Computed values

Task: estimate the r²SCAN+U result for the (100) surface of orthorhombic LaFeO3 in Pnma.
Answer: ionisation energy 5.69 eV

Task: estimate the r2SCAN result for the (001) Sr$_{3}$SiS$_{4}$ surface in #47.
Answer: ionisation energy 5.55 eV

Q: What does r2SCAN give for the (110) face of hydrophilite (CaCl$_{2}$)?
A: The ionisation energy is 7.82 eV.

Q: What does r2SCAN give for the (10$\bar{1}$2) CoAs$_{2}$O$_{6}$ surface in #162?
A: The ionisation energy is 6.33 eV.

Task: estimate the r2SCAN result for the (010) Ba(ClO$_{3}$)$_{2}$ surface in #43.
Answer: ionisation energy 7.44 eV

Task: estimate the r²SCAN+rVV10 result for the (100) P$_{2}$Cl$_{4}$ surface in #14.
Answer: ionisation energy 5.85 eV

Q: What does r2SCAN give for the (100) face of foordite (SnNb$_{2}$O$_{6}$)?
A: The ionisation energy is 5.45 eV.

Q: What does r2SCAN give for the (20$\bar{1}$) face of gallium tin oxide (Ga$_{4}$SnO$_{8}$) in #12?
A: The ionisation energy is 8.06 eV.